Compound, Space group, Functional, B_0 [GPa]
BeZn₄Se₅, I4̄m2, PET-MAD-S 1.6 (machine-learned potential), 63
Sb₂SnSe₅, P1, SevenNet-l3i5+D3(BJ) (machine-learned potential), 13